| crystal | space group | case | method | remark | highest optical phonon frequency at Γ [cm⁻¹] |
|---|---|---|---|---|---|
| IrNi5 | No. 65 | biaxially strained by -1.5% in the (010) plane | PBEsol | without LO-TO splitting | 293 |
| Ca2CN2BrI | No. 8 | - | PET-MAD-S 1.6 (machine-learned potential) | without LO-TO splitting | 1990 |
| Cu2ZnHfS4 | I-42m | +0.8% biaxial strain in the (001) plane | r2SCAN | without LO-TO splitting | 371 |
| BaHfIrAl | No. 216 | - | PBEsol | without LO-TO splitting | 238 |